Computed values

rev-vdW-DF2 gives the reaction Ru(Cp)* → Ru(cyclo[CCHCHCHCH])* + H* on Ru(0001) precovered with 3.9 CN per nm² (1.02 nm² cell) (remark: this method puts whole depositions too far uphill) a ΔE of reaction with adsorbates at infinite separation of 0.17 eV.
r²SCAN+rVV10//rev-vdW-DF2 gives the dissociation of adsorbed CCCHCHCCHO into adsorbed CCCHCHCCO and H on Mo(111) (remark: not checked against measurements) a ΔE of reaction with adsorbates at infinite separation of -0.65 eV.